Simulation summary

[HSE06] ZnAlBS4 (space group I-4): calculated minimum vertical gap between the valence and conduction bands = 4.09 eV